Within r2SCAN meta-GGA, monoclinic Pa6C5H (C2/m, No. 12) is found to have a unscreened plasma energy of free electrons of 4.39 eV, a least unscreened plasma energy over polarisations of 4.24 eV, a lowest plasmon of 16.76 eV, a sunlight absorbed by an opaque piece of 47 %, a daylight through a 10 nm film of 25 % and a width of hyperbolic range of 0.00 eV.

tetragonal Fe2CoSi (P4mm, No. 99) was studied in r2SCAN meta-GGA, where its unscreened plasma energy of free electrons equals 3.52 eV, its least unscreened plasma energy over polarisations equals 0.80 eV, its lowest plasmon equals 19.69 eV, its sunlight absorbed by an opaque piece equals 42 %, its daylight through a 10 nm film equals 18 % and its width of hyperbolic range equals 0.07 eV.

Within r2SCAN meta-GGA, tetragonal Mg5Au3 (I4/mcm, No. 140) is found to have a unscreened plasma energy of free electrons of 4.87 eV, a least unscreened plasma energy over polarisations of 4.75 eV, a lowest plasmon of 9.80 eV, a plasmonic quality −ε1/ε2 at 633 nm of 1.2, a sunlight absorbed by an opaque piece of 22 % and a daylight through a 10 nm film of 21 %.

tetragonal LaAg3Al (I4mm, No. 107) was studied in r2SCAN meta-GGA, where its unscreened plasma energy of free electrons equals 4.90 eV, its lowest plasmon equals 10.23 eV, its plasmonic quality −ε1/ε2 at 633 nm equals 0.83, its sunlight absorbed by an opaque piece equals 30 %, its daylight through a 10 nm film equals 38 % and its width of hyperbolic range equals 0.00 eV.